KFe4Bi12 (space group Im-3), double counting: fixed, kelvin: 600 / PBEsol+DMFT at 600 K with a fixed double counting / magnetic-ion contribution to the states at the poorer edge of the DMFT gap (0 if there is no gap or a wide band sets it): 0.0 %
PbSb2O6-type strontium metaantimonate (space group P-31m) / r²SCAN+U / magnetization M: 0.00 μ_B/atom
Ir5NiP (space group P4/mmm) / DFT (r2SCAN) / maximum on-site magnetic moment: 1.10 μ_B / net magnetization: 0.00 T / Fermi-level spin polarization magnitude: 0.0 % / min(E_non-FM) − E_FM: -19.6 meV per magnetic atom
CuLi5N2 (space group P6/mmm) / DFT (r2SCAN) / formation energy: -0.42 eV/atom
TmAl2 (space group Fd-3m) / DFT (PBE) / formation energy: -0.50 eV/atom
magnesium alanate (space group C2/m) / vdW-DF-cx / formation energy: -0.06 eV/atom [experiment: MgAl2H8 (P-3m1): formation enthalpy = -96.6 kJ/mol (single crystal)]
ordered Ga0.5Al1.5O3 (space group R-3) / DFT (r2SCAN) / volume: 8.8 Å³/atom
FeSbOF5 (space group Imma) / r²SCAN+U / volume: 19.1 Å³/atom